Simulation summary

formula, symmetry, case, theory, result
InGaSbCl, P3m1, -, PBE, electronic density of states near the Fermi level (within about 0.2 eV) 0.277 states/eV per atom
In2NSb, "R3m, #160", -, LAK, electronic density of states near the Fermi level (within about 0.2 eV) 0.287 states/eV per atom
yttrium dicarbide, "P6/mmm, #191", -, r²SCAN, electronic density of states near the Fermi level (within about 0.2 eV) 0.420 states/eV per atom
TiPbS3, "Pm-3m, #221", at 6 GPa, PW91, electronic density of states near the Fermi level (within about 0.2 eV) 0.302 states/eV per atom
NbHfSrBaO6, "F-43m, #216", -, PBEsol, electronic density of states near the Fermi level (within about 0.2 eV) 0.226 states/eV per atom
Th2SbN2, "I4/mmm, #139", -2% biaxial strain in the (001) plane, r²SCAN, electronic density of states near the Fermi level (within about 0.2 eV) 0.173 states/eV per atom; energy difference ΔE with respect to the unstrained lattice 11.48 meV/atom; average in-plane stress (tensile positive) -4.114 GPa
SiPt, I-4m2, -, rSCAN, electronic density of states near the Fermi level (within about 0.2 eV) 0.434 states/eV per atom
molybdenum mononitride, "P63/mmc, #194", -, LDA, electronic density of states near the Fermi level (within about 0.2 eV) 0.372 states/eV per atom